DFT results

Compound & Symmetry & Method & Remark & ΔE_f [eV/atom] \\
\hline
Li2LaYSe4 & P2/m, monoclinic & WC & - & -1.7 \\
VAu3 & P4/mmm, tetragonal & DFT (LDA) & not the ground state; doubtful & 0.0 \\
Mo2CuC & P63/mmc & DFT-PBEsol & - & 0.1 \\
Hf2Mn3Fe & R-3m, rhombohedral & hybrid DFT (HSE06) & doubtful & 0.0 \\
RbInS2 & I4/mcm, tetragonal & DFT-PBEsol & - & -0.9 \\
CsRb3Na4Se2Te2 & I4mm, tetragonal & DFT (LDA) & doubtful: it includes the strain energy of another functional's geometry & -1.1 \\
BeSiBiSb & Cc, monoclinic & PET-OMAD-S (machine-learned potential) & - & 0.2 \\
Ge2BiInTe5 & Cm, monoclinic & DFT (r2SCAN) & - & -0.1 \\